{"formula": "Cr2N", "sg": "I41/amd", "xc": "HISS", "remark": "doubtful: it includes the strain energy of another functional's geometry", "relative energy E_rel (reference: P-31m structure) [meV atom⁻¹]": 82.82}
{"formula": "AgCu8", "sg": "I4/mmm", "xc": "GFN1-xTB (tight binding)", "relative energy E_rel (reference: P-31m structure) [meV atom⁻¹]": 24.99}